Within HSE, the monoclinic HfV2O6(110) surface [C2/m, no. 12] (6.5 Å thick film) is found to have a calculated VBM–CBM gap of 2.53 eV. tetragonal Hf4CN [I-4m2, no. 119] was studied in GGA-PBEsol, where its calculated VBM–CBM gap equals 0.00 eV. the tetragonal InAl2As2Sb(100) surface [I-4m2, no. 119] (10.6 Å thick film) was studied in HSE, where its calculated VBM–CBM gap equals 1.15 eV. the monoclinic Sr5CaO6(010) surface [C2/m, no. 12] (16.1 Å thick film) was studied in GGA-PBEsol, where its calculated VBM–CBM gap equals 1.92 eV. the orthorhombic MnZn2N3(100) surface [Cmc2_1, no. 36] (4.7 Å thick film) was studied in HSE03 (remark: not the ground state), where its calculated VBM–CBM gap equals 1.10 eV. the cubic MgMnRhPt(110) surface [F-43m, no. 216] (6.5 Å thick film) was studied in LDA, where its calculated VBM–CBM gap equals 0.00 eV. Within MS2, cubic Ba2NbSnO6 [Fm-3m, no. 225] is found to have a calculated VBM–CBM gap of 0.00 eV. monoclinic Hf3TaS2Te3Se3 [Pm, no. 6] was studied in OFR2, where its calculated VBM–CBM gap equals 0.00 eV.